Q: What does HSE06+D3 give for rhombohedral MgAs2Br2 (R-3m, rhombohedral)?
A: The formation energy from the elements is -0.9 eV per atom.

Task: estimate the r2SCAN result for rhombohedral DyScSb2 (R-3m, rhombohedral).
Answer: formation energy from the elements -1.2 eV per atom